Task: estimate the PBE+D3(BJ) result for hexagonal vanadium tungsten molybdenum sulfide V₂WMoS₈ (space group P6̄m2, #187) (+1% uniaxial strain along [1-100]).
Answer: near-Fermi-level density of states (DOS, window half-width ≈ 0.4 eV) 0.293 states/eV per atom, spin polarisation near the Fermi level -20.50 %, maximum spin magnetic moment on a single atom 0.618 μB, total energy per atom referenced to zero strain 1.042 meV per atom and σ (uniaxial, tension positive) 1.962 GPa

Q: What does optB86b-vdW give for trigonal titanium niobium aluminum carbide Ti₃Nb₃Al₂C₄ (space group P3̄m1, #164)?
A: The near-Fermi-level density of states (DOS, window half-width ≈ 0.4 eV) is 0.322 states/eV per atom.